compound  space group  case  theory  remark  result  measured
AlAg2Cu5  C2/m  -  EAM (force field)  -  compression modulus 113 GPa  -
MgCd6Te7  R3m  -  PET-MAD-S 1.6+D3(BJ) (machine-learned potential)  -  GH 10.91 GPa; Young's modulus E in the Hill approximation 29.97 GPa; stiffness matrix element C11 58.20 GPa; stiffness matrix element C12 31.52 GPa; stiffness matrix element C13 28.65 GPa; stiffness matrix element C33 60.40 GPa  -
VPdPt  Fmm2  -  DFT (LDA)  doubtful: it includes the strain energy of another functional's geometry  energy relative to the Pmmm ordering -4.638 meV/atom  -
hexagonal tungsten monocarbide  P-6m2  +1.5% axial strain in the [11-20] direction  DFT-r2SCAN  -  DOS within ~0.2 eV of EF 0.133 states/eV per atom; total energy per atom referenced to zero strain 4.291 meV/atom; uniaxial stress σ (positive in tension) 8.799 GPa  -
Cd4SSe2Te  R3m  -  PET-MAD-S 1.6 (machine-learned potential)  -  compression modulus 47 GPa  -
TiPt2S2Se4  P-3m1  +2% equibiaxial strain in (0001)  vdW-DF3-opt2  -  DOS within ~0.2 eV of EF 0.386 states/eV per atom  -
Zn2CdHg2Se2Te3  P1  ordered P1 structure with 59% unlike-atom pairs  DFT-PBEsol  -  configurational energy relative to the ordered Cm structure containing 54% unlike pairs 0.112 meV/atom  -
indium(III) arsenide (InAs)  P63/mmc  -  HSE12s  -  calculated bandgap energy 0.00 eV  InAs (zincblende, F-43m): band gap 0.35 eV (300 K)
IrRu4Ag  P3m1  -  MACE-MPA-0 (machine-learned potential)  -  formation energy from the elements 0.13 eV per atom  -
Cr2NiIr5  I4/mmm  -  PET-OMat-S (machine-learned potential)  without LO-TO splitting  highest Γ-point phonon frequency 233 cm^-1  -
Zr2MgN  Cmcm  -  rev-vdW-DF2  -  DOS within ~0.2 eV of EF 0.535 states/eV per atom  -
CdSc2O4  P-42m  -  DFT-r2SCAN  -  electron band mass 0.48 m_e  -
Be2GeSiAs4  Ama2  -  PET-OMAD-S (machine-learned potential)  -  cell volume per atom 19.2 Å3/atom  -
HfSnPt2S8  C2/c  -  DFT-HSE06  doubtful: it includes the strain energy of another functional's geometry  configurational energy relative to the ordered C2/m structure containing 67% unlike pairs -5.311 meV/atom  -
Al5N2As2Sb  R3m  -  DFT-PBEsol  -  formation energy from the elements -0.31 eV per atom  -
Mg4RhPd2Ag  R-3m  +3% equibiaxial strain in (0001)  DFT-HSE06  -  DOS within ~0.2 eV of EF 0.379 states/eV per atom  -
Mo2RhCo  P4/mmm  -  DFT-r2SCAN  -  formation energy from the elements 0.01 eV per atom  -
Au2GaSn2  Cmc21  uniaxial [010] strain of +2.4%, laterally clamped  MACE-MPA-0 (machine-learned potential)  -  total energy per atom referenced to zero strain 3.190 meV/atom; uniaxial stress σ (positive in tension) 1.660 GPa  -
MgIn2ZnSn2  Ibam  -  DFT (LDA)  -  calculated bandgap energy 0.00 eV  -
HgIn4Sb4Se  R3m  -  SOGGA  -  cell volume per atom 33.2 Å3/atom  -
zirconium orthogermanate (ZrGeO4)  Cmmm  -  DFT-r2SCAN  -  transverse wave speed cT in a polycrystalline solid 4.469 km s⁻¹; elastic Debye temperature θD 664.2 K  -
Mg2Cr2O7  C2/m  parallel magnetic moments  DFT (LDA)  -  magnetic moment per atom 0.18 μ_B/atom  -
C2N4O4Te3  C2/c  +1.2% axial strain in the [010] direction  HSE06+D3  -  cell volume per atom 19.0 Å3/atom  -
Pb4Sn3Te7  R3m  -  MS0  -  calculated minimum direct energy gap 0.415 eV  -